Simulation summary

At the r²SCAN level, Sr3Hf2TiO9 in P-3m1 shows an avg. Bader vol. (Sr) of 16.7 Å^3, an avg. Bader vol. (Hf) of 9.5 Å^3, an avg. Bader vol. (Ti) of 6.7 Å^3 and an avg. Bader vol. (O) of 13.7 Å^3.

At the r²SCAN level, SrSeO4 in I41/amd shows a m_e* in the ab plane of 0.55 m_0 and an electron effective mass along the c axis of 0.54 m_0.

According to r²SCAN, SrPt₃Si₂ in P6₃/mmc has a density of states at the Fermi energy of 0.39 per eV per atom.

At the r²SCAN level, Sr2Fe2P2N in C2/m shows a convex hull distance ΔE_hull of 0.0 meV atom⁻¹, a cohesive energy of the solid of 4.44 eV/atom and a mass density of 4.67 g/cm3.

At the r²SCAN+U level, Ca2FeAsO6 in P4mm shows a n(Fe 3d) per atom summed over filled states of 5.7, a band center ε_3d − E_VBM of occupied Fe states of -5.46 eV, a n(As 4s) per atom summed over filled states of 0.6, a band center ε_4s − E_VBM of occupied As states of -9.69 eV, a n(As 4p) per atom summed over filled states of 1.1 and a band center ε_4p − E_VBM of occupied As states of -5.87 eV.

At the r²SCAN+U level, CaLaFeO₄ in C222₁ shows a Ca-site V_zz of -4.37 ×10²¹ V/m², a (V_xx − V_yy)/V_zz at the Ca site of 0.86, a Ca quadrupolar coupling constant C_Q (absolute value) of 4.31 MHz, a highest ν_NQR(Ca) of 0.850 MHz, a La-site V_zz of -18.5 ×10²¹ V/m² and a (V_xx − V_yy)/V_zz at the La site of 0.43.

According to r²SCAN+SOC, Bi2FeInO6 in R3 has a magnetocrystalline anisotropy constant of 0.13 MJ/m³ and a magnetocrystalline anisotropy (MCA) of 0.11 meV per magnetic atom.

According to r²SCAN+rVV10 shifted to the HSE06 gap, Tl3BiSb2Te6 in C2/m has a calculated energy difference ΔE (absorption onset minus band gap) of 0.45 eV, an optical absorption edge at 10 μm⁻¹ (direct transitions only) of 1.27 eV, a direct absorption coefficient at 589 nm of 120 per μm and an ideal solar cell efficiency for a 0.5 μm thick absorber with direct absorption only of 8.1 %.